1. Na$_2$KPS$_4$ (space group No. 121): r2SCAN+SOC formation enthalpy -1.11 eV per atom
2. Na$_3$F$_2$Cl (space group No. 164): HSE06 formation enthalpy -2.46 eV per atom
3. Co$_4$Ni$_2$AlIn$_5$ (space group No. 139): PBEsol formation enthalpy -0.05 eV per atom
4. Pb$_2$HgZnS$_4$ (space group No. 156): HSE06 formation enthalpy -0.45 eV per atom
5. Ba2TlVO6 (space group I4/m): PBEsol formation enthalpy -2.26 eV per atom
6. Cs$_2$AsCl$_5$ (space group No. 107): r²SCAN formation enthalpy -1.60 eV per atom
7. Mg5S4Te (space group R3m): r²SCAN formation enthalpy -1.50 eV per atom
8. RbNa2CuS2 (space group I4/mmm): MACE-MPA-0 (machine-learned potential) formation enthalpy -0.91 eV per atom
9. TiRhSn (space group No. 194): r²SCAN formation enthalpy -0.63 eV per atom
10. orthorhombic CrB: PBEsol formation enthalpy -0.58 eV per atom; vs experiment: formation enthalpy -75.4 kJ/mol (orthorhombic)
11. TlPF$_6$ (space group No. 148): MS-B86bl formation enthalpy -2.34 eV per atom
12. CsTlSe (space group No. 129): PBEsol formation enthalpy -0.71 eV per atom
13. V$_3$Mo$_3$Sn$_2$ (space group No. 155): TM formation enthalpy -0.21 eV per atom
14. CdLuAlSe3Te (space group P1): PBEsol formation enthalpy -0.85 eV per atom
15. BeZnTe2 (space group P-4m2): rev-vdW-DF2 (remark: doubtful: it includes the strain energy of another functional's geometry) formation enthalpy -0.38 eV per atom
16. AgIrCu (space group No. 129): r²SCAN formation enthalpy 0.26 eV per atom